Simulation summary

According to HSE06, H at O's lattice site in an m-HfO2(010) stack between TiN(001) electrodes, excess O 7.5 nm⁻² (mixed Hf/Ti site (1 Hf, 1 Ti), 2.0 Å from the electrode's outermost plane at interface 1, 9.4×10¹³ cm⁻²) (remark: one site in one model; the defect moves or rebonds away from this site; includes a wider rearrangement of the stack; another form of the defect shifts it differently; only its sign was checked against measurements) has a shift of the electron barrier (positive if the effective work function rises) of -0.06 eV.